First-principles data

ZrTiNb4Cd2 (P-4m2), superlattice with 1/1 periodicity | SevenNet-l3i5 (machine-learned potential) | bulk modulus B: 142 GPa
Ti2AgAu (P2/m), superlattice with 4/4 periodicity | LDA (remark: doubtful: the result may owe much to the strain of another method's geometry) | magnetic moment per atom: 0.3 μB per atom
Y2SnGe (Amm2), 3 + 3 superlattice | r²SCAN | average volume per atom: 25 Å^3/atom
Co2SiGe (Pm), 4 + 4 superlattice | r²SCAN | average distance from Ge to its 6 nearest neighbors: 2.396 Å | average distance from Si to its 6 nearest neighbors: 2.349 Å
Ti8CoIr (P2_1/m), superlattice with 2/2 periodicity | r²SCAN | heat of formation: -0.3 eV per atom
tetragonal BaO2 (I4/mmm) | AM05 | computed bandgap energy: 2.2 eV
Li2AuSb (F-43m) | LAK | electronic density of states near the Fermi level (within about 0.4 eV): 0.068 states/eV per atom
Y2SeSF2 (P2/c), superlattice with 2/2 periodicity | HSE | computed bandgap energy: 3.6 eV